First-principles data

r2SCAN-D4//rev-vdW-DF2 gives solid C16H36N2O2Sb2 (SMILES CC(C)(C)[O][Sb]12=[Sb]([O]C(C)(C)C)([N]1C(C)(C)C)[N]2C(C)(C)C) (P21/c phase, molecular solid, 2 formula units in each primitive cell) (remark: the same calculation in rev-vdW-DF2 missed its lab check on differences between like compounds; melting and decomposition are ignored) a log10 of the vapor pressure in Pa at 25 °C of -1.5, a log10 of the vapor pressure in Pa at 100 °C of 2.3, a log10 of the vapor pressure in Pa at 150 °C of 4.1, a log10 of the vapor pressure in Pa at 200 °C of 5.5 and an equilibrium sublimation temperature at p = 1 Torr of 368 K. r2SCAN+rVV10//rev-vdW-DF2 predicts that solid Ga2(C2H6NO)2(Et)4 (C2H6NO has SMILES NCC[O-]) (P21/c molecular solid, 2 f.u. in each primitive cell, hypothetical packing borrowed from the analogous aluminum compound) (remark: the same calculation in rev-vdW-DF2 missed its lab check on differences between like compounds; melting and decomposition are ignored; the molecule's bonding changes as it leaves the crystal) has a log10 of the vapor pressure in Pa at 25 °C of -4.1, a log10 of the vapor pressure in Pa at 50 °C of -2.4, a log10 of the vapor pressure in Pa at 100 °C of 0.3, a log10 of the vapor pressure in Pa at 150 °C of 2.3 and an equilibrium sublimation temperature at p = 1 Torr of 417 K. r2SCAN-D4//rev-vdW-DF2 gives solid C9H20BN (SMILES [BH3-][N+]12CCCCC1CCCC2) (molecular solid, space group: Pnma, formula units per primitive cell: 4) (remark: the same calculation in rev-vdW-DF2 missed its lab check on differences between like compounds; melting and decomposition are ignored) a log10 of the vapor pressure in Pa at 25 °C of 0.6, a log10 of the vapor pressure in Pa at 50 °C of 1.8, a log10 of the vapor pressure in Pa at 100 °C of 3.5, a log10 of the vapor pressure in Pa at 150 °C of 4.9 and an equilibrium sublimation temperature at p = 1 Torr of 332 K. rev-vdW-DF2 gives solid Cr(C5H7O3)3 (C5H7O3 has SMILES COC(=O)C=C(C)[O-]) (P-1 molecular solid, 2 f.u. in each primitive cell, hypothetical packing borrowed from the analogous aluminum compound) (remark: this method missed its lab check on differences between like compounds; melting and decomposition are ignored; this method overstates metal-organics' vapor pressures, on average over tenfold; a very soft mode may overstate the entropy and pressure; this functional's sublimation energies depend on the pseudopotentials) a log10 of the vapor pressure in Pa at 25 °C of -3.8, a log10 of the vapor pressure in Pa at 75 °C of -0.3, a log10 of the vapor pressure in Pa at 125 °C of 2.3, a log10 of the vapor pressure in Pa at 175 °C of 4.3 and an equilibrium sublimation temperature at p = 1 Torr of 395 K. r2SCAN-D4//rev-vdW-DF2 predicts that solid MgNb2(C2H6O)2(OEt)12 (C2H6O has SMILES CCO) (molecular crystal, space group P-1, 1 formula unit per primitive cell, an ordered model of a disordered crystal) (remark: the same calculation in rev-vdW-DF2 missed its lab check on differences between like compounds; melting and decomposition are ignored; this method overstates metal-organics' vapor pressures, on average over tenfold) has a log10 of the vapor pressure in Pa at 25 °C of -3.0, a log10 of the vapor pressure in Pa at 125 °C of 3.4, a log10 of the vapor pressure in Pa at 175 °C of 5.5, a log10 of the vapor pressure in Pa at 225 °C of 7.2 and an equilibrium sublimation temperature at p = 1 Torr of 372 K. PBE0-D4//rev-vdW-DF2 gives solid La2(OtBu)2(C5H5)4 (P21/c molecular solid, 2 f.u. in each primitive cell, hypothetical packing borrowed from the analogous erbium compound) (remark: the same calculation in rev-vdW-DF2 missed its lab check on differences between like compounds; melting and decomposition are ignored; this method overstates metal-organics' vapor pressures, on average over tenfold; a very soft mode may overstate the entropy and pressure) a log10 of the vapor pressure in Pa at 25 °C of -6.7, a log10 of the vapor pressure in Pa at 200 °C of 2.5, a log10 of the vapor pressure in Pa at 250 °C of 3.9, a log10 of the vapor pressure in Pa at 300 °C of 5.2 and an equilibrium sublimation temperature at p = 1 Torr of 463 K. rev-vdW-DF2 predicts that solid Ba(C5Me5)2(thf)2 (C2/c phase, molecular solid, 4 formula units in each primitive cell) (remark: this method missed its lab check on differences between like compounds; melting and decomposition are ignored; this method overstates metal-organics' vapor pressures, on average over tenfold; this functional's sublimation energies depend on the pseudopotentials) has a log10 of the vapor pressure in Pa at 25 °C of -11.9, a log10 of the vapor pressure in Pa at 200 °C of -0.1, a log10 of the vapor pressure in Pa at 250 °C of 1.8, a log10 of the vapor pressure in Pa at 300 °C of 3.4 and an equilibrium sublimation temperature at p = 1 Torr of 532 K.